DFT results

We ran ωB97M-V/SMD//B3LYP-D4 with no outer waters on aqueous [CrBr(H2O)5]²⁺ (octahedral, quartet) and found that its Wiberg bond order from Cr to Br is 0.67, its lowest Wiberg bond order from Cr to water is 0.29 and its highest Wiberg bond order from Cr to water is 0.35.